DFT results

* an extra O atom in amorphous Ta39Al14N47, in one cell, at the highest saddle of the easiest endless path, with nearby atoms Ta 2.01, Ta 2.04, Al 2.19 Å away, without zero-point energy: PBEsol on rescaled r2SCAN geometries (remark: not checked against measurements; an unconverged hop may be higher; for H in metallic glasses such barriers are mostly above the measured ones; a learned potential made the glass) activation energy Qp for permeation from gaseous triplet O2 on a per-atom basis -2.50 eV
* excess chlorine atom in a-W4N, single cell, bottleneck of the minimum-barrier percolating pathway, d(W) = 2.25, 2.28, 2.40, 2.47 Å, no zero-point correction: r²SCAN (remark: not checked against measurements; for H in metallic glasses such barriers are mostly above the measured ones; a learned potential made the glass) activation energy Qp for permeation from gaseous Cl2 on a per-atom basis 4.40 eV